Computed values

Formula & Space group & Theory & Volume [Å3/atom] \\
\hline
monoclinic SrMgNiPdSi$_2$ & P2/m & DFT-r2SCAN & 18 \\